First-principles data

optB88-vdW//rev-vdW-DF2 gives SiH* on Mo(110) (slab area 1.12 × 10⁻¹⁴ cm² per cell) an integral formation energy per adsorbate at 14.3 nm⁻², SiH4(g)/H2(g) references of -0.84 eV. rev-vdW-DF2 predicts that an adlayer of NH2 on Si-terminated TaSi2(10-12) (1.53 nm² cell) (remark: not checked against measurements) has an integral formation energy per adsorbate at 0.7 nm⁻², NH3(g)/H2(g) references of -1.23 eV, an integral formation energy per adsorbate at 2.0 nm⁻², NH3(g)/H2(g) references of -1.18 eV and an integral formation energy per adsorbate at 3.9 nm⁻², NH3(g)/H2(g) references of -1.01 eV.